α-cristobalite SiO<sub>2</sub>(101) surface with 4.9 single silanol groups per nm², C atom (in C7H15N2, which has no bond to the surface; bonded to 3 H and N; one of 2 alike) of reacted N,N'-dimethyl-2,4-pentanediimine (enamine) (turned into C7H15N2 (with H from the slab, with no bond to the surface)), surface coverage 0.61 nm⁻² by r2SCAN ΔSCF on r2SCAN+rVV10 geometries (remark: its lab check passed, but had no case like this; other products may be lower) -> C 1s XPS peak position on a binding-energy scale zeroed at the adsorbate-free surface's vacuum level and calibrated with one measured line 291.75 eV